Calculated properties

When SrPbCu2As2 (space group P-3m1, No. 164) is calculated with SCAN, the D(E) averaged from about 0.2 eV below to about 0.2 eV above EF is 0.200 states/eV per atom.

We ran BEEF-vdW on GePtS2Te2 (space group P-3m1) (on the lattice of GeSnS2Te2) and found that its D(E) averaged from about 0.2 eV below to about 0.2 eV above EF is 0.370 states/eV per atom.